DFT results

crystal & space group & case & theory & remark & result \\
\hline
monoclinic HfO$_{2}$ & - & Sr–In complex (SrHf–InHf) & PBE0 & the host may rearrange around In_Hf–Sr_Hf(-1); the host may rearrange around Sr_Hf(0) & binding energy (positive if they attract) (In_Hf(-1) + Sr_Hf(0) → In_Hf–Sr_Hf(-1)) 0.65 eV \\
monoclinic ZrO2 & P21/c & Cl on O's site next to Nb on Zr's site & r2SCAN & - & binding energy (positive if they attract) (Cl_O(+1) + Nb_Zr(+1) → Cl_O–Nb_Zr(+2)) -0.21 eV; binding energy (positive if they attract) (Cl_O(+1) + Nb_Zr(0) → Cl_O–Nb_Zr(+1)) 0.22 eV; binding energy (positive if they attract) (Cl_O(+1) + Nb_Zr(-1) → Cl_O–Nb_Zr(0)) 0.72 eV; binding energy (positive if they attract) (Cl_O(0) + Nb_Zr(-1) → Cl_O–Nb_Zr(-1)) 0.60 eV; binding energy (positive if they attract) (Cl_O(-1) + Nb_Zr(-1) → Cl_O–Nb_Zr(-2)) 0.45 eV \\
alpha-quartz SiO2 & P3221 & As on Si's site next to a vacancy of Si & r2SCAN & As_Si–v_Si(-1) has rearranged away from the named sites; the host may rearrange around As_Si–v_Si(-1); the host may rearrange around v_Si(-2) & binding energy (positive if they attract) (As_Si(+1) + v_Si(-2) → As_Si–v_Si(-1)) 3.63 eV \\
beta-Ga2O3 & C2/m & Cl on O's site next to Mg on Ga's site & HSE06 & - & binding energy (positive if they attract) (Cl_O(+1) + Mg_Ga(0) → Cl_O–Mg_Ga(+1)) 0.35 eV; binding energy (positive if they attract) (Cl_O(+1) + Mg_Ga(-1) → Cl_O–Mg_Ga(0)) 0.65 eV \\